Simulation summary

* HfN/HfO2/SiO2 (t_HfO2 = 2.4 nm, t_SiO2 = 0.5 nm, O plane with 2 N): r²SCAN threshold gate voltage -0.188 V, log10 gate leakage -3.15 A/cm², number of channel carriers per unit area 15.4 10¹²/cm², effective work function 4.01 eV